DFT results

RuAl in Pm-3m, free-standing 3.13 nm thick (100) film, 21 atomic layers, both faces Al-terminated, 300 K, current along [011]
functional: r2SCAN
remark: not checked against measurements
ballistic conductance normalised to width: 45.5 G₀/nm
ballistic electrical conductance divided by cross-section area: 1.13 ×10¹⁵ S/m²
specific ballistic conductance (G/A) divided by its bulk value: 0.827
fraction of bulk conductivity at the same constant scattering time: 0.827